Task: estimate the r2SCAN meta-GGA result for Nb3Co3Ni17P6 (space group R3m).
Answer: volume 11.4 Å³/atom

Task: estimate the r²SCAN+rVV10 result for AgBi(IO3)4 (space group Cc).
Answer: volume 15.4 Å³/atom

Q: What does r2SCAN meta-GGA give for monoclinic H2V3 (space group C2/m)?
A: The volume is 8.7 Å³/atom.

Q: What does r2SCAN meta-GGA give for Ni3H4 (space group Pm-3m)?
A: The volume is 6.4 Å³/atom.